Computed values

* RuRhNiAl3 in P4mm: N12 elastic constant C33 338.8 GPa, elastic constant C44 122.5 GPa, Poisson's ratio (Hill average) 0.261
* Zr₆FeAs₂ in P-62m, no. 189: hybrid DFT (HSE06) elastic constant C33 224.8 GPa, elastic constant C44 98.75 GPa, Poisson's ratio (Hill average) 0.239, longitudinal speed of sound in a polycrystal 5.824 km/s, transverse speed of sound in a polycrystal 3.409 km/s, elastic Debye temperature 420.4 K
* Mg₂Rh in P-62m, no. 189: DFT (PBEsol) elastic constant C33 118.7 GPa, elastic constant C44 32.90 GPa, Poisson's ratio (Hill average) 0.314, longitudinal speed of sound in a polycrystal 5.174 km/s, transverse speed of sound in a polycrystal 2.695 km/s, elastic Debye temperature 351.7 K
* Ta₂Nb₅ in R-3m, no. 166: DFT (PBEsol) elastic constant C33 235.2 GPa, elastic constant C44 51.36 GPa, Poisson's ratio (Hill average) 0.396, longitudinal speed of sound in a polycrystal 4.686 km/s, transverse speed of sound in a polycrystal 1.944 km/s, elastic Debye temperature 251.9 K
* Pd₃PtZn₂ in P4/mmm, no. 123: DFT (r2SCAN) elastic constant C33 210.1 GPa, elastic constant C44 93.85 GPa, Poisson's ratio (Hill average) 0.348, longitudinal speed of sound in a polycrystal 4.595 km/s, transverse speed of sound in a polycrystal 2.221 km/s, elastic Debye temperature 306.4 K
* Nb₂WTiC₄ in R3m, no. 160: DFT (PBEsol) elastic constant C33 554.2 GPa, elastic constant C44 246.1 GPa, Poisson's ratio (Hill average) 0.228, longitudinal speed of sound in a polycrystal 8.142 km/s, transverse speed of sound in a polycrystal 4.832 km/s, elastic Debye temperature 726.9 K
* NbC in P-6m2: DFT (PBEsol) elastic constant C33 723.2 GPa, elastic constant C44 47.19 GPa, Poisson's ratio (Hill average) 0.334; vs measured: NbC (Fm-3m): Poisson's ratio 0.22 (298 K)
* CaInGe in P6₃/mmc, no. 194: HISS elastic constant C33 51.22 GPa, elastic constant C44 35.53 GPa, Poisson's ratio (Hill average) 0.245
* Ru₄Cu₃Al₇ in P4/mmm, no. 123: HSE12s elastic constant C33 254.6 GPa, elastic constant C44 108.3 GPa, Poisson's ratio (Hill average) 0.251
* Ca2PdIn8 in P4/mmm: hybrid DFT (HSE06) elastic constant C33 74.46 GPa, elastic constant C44 27.12 GPa, Poisson's ratio (Hill average) 0.292
* In5P3As2 in R-3m: DFT (PBEsol) elastic constant C33 107.0 GPa, elastic constant C44 45.69 GPa, Poisson's ratio (Hill average) 0.313, longitudinal speed of sound in a polycrystal 4.396 km/s, transverse speed of sound in a polycrystal 2.295 km/s, elastic Debye temperature 276.1 K
* SrLa₂ZrO₆ in R3, no. 146: DFT (r2SCAN) elastic constant C33 120.3 GPa, elastic constant C44 46.95 GPa, Poisson's ratio (Hill average) 0.310, longitudinal speed of sound in a polycrystal 5.547 km/s, transverse speed of sound in a polycrystal 2.910 km/s, elastic Debye temperature 384.2 K